DFT results

At the AMSET without the carriers' screening of phonons (r2SCAN's bands fitted to HSE06's, with spin-orbit coupling) level, monoclinic Sb₂TeS₂ [C2/m] shows a rate at which polar phonons scatter electrons in the pure crystal at 600 K of 202.7 per ps and a peak power factor with electrons at 600 K by AMSET along the best axis of 11.6 μW/(cm K²). At the AMSET without the carriers' screening of phonons (r2SCAN's bands fitted to HSE06's, with spin-orbit coupling) level, tetragonal cuprous sulfide [P4₃2₁2] (temperature: 600, bands: hse06, carriers: electrons, doping: 19) shows a rate at which polar phonons scatter electrons in the pure crystal at 600 K of 35.2 per ps and a Seebeck coefficient with 10¹⁹ electrons per cm³ at 600 K by AMSET of -261 μV/K. According to AMSET without the carriers' screening of phonons (r2SCAN's bands fitted to HSE06's, with spin-orbit coupling), rhombohedral InGeTe₃ [R3̄] (temperature: 600, bands: hse06, carriers: electrons, doping: 19) has a rate at which polar phonons scatter electrons in the pure crystal at 600 K of 75.7 per ps and a Seebeck coefficient with 10¹⁹ electrons per cm³ at 600 K by AMSET of -363 μV/K. According to AMSET without the carriers' screening of phonons (r2SCAN's bands fitted to HSE06's, with spin-orbit coupling), monoclinic AsSe₂ [P2₁] (temperature: 600, bands: hse06, carriers: electrons, doping: 19) has a rate at which polar phonons scatter electrons in the pure crystal at 600 K of 110.3 per ps and a Seebeck coefficient with 10¹⁹ electrons per cm³ at 600 K by AMSET of -366 μV/K. At the AMSET without the carriers' screening of phonons (r2SCAN's bands fitted to HSE06's, with spin-orbit coupling) level, tetragonal Cu₂ZnSiTe₄ [I4̄] (temperature: 600, bands: hse06, carriers: electrons, doping: 19) shows a rate at which polar phonons scatter electrons in the pure crystal at 600 K of 28.8 per ps and a Seebeck coefficient with 10¹⁹ electrons per cm³ at 600 K by AMSET of -294 μV/K.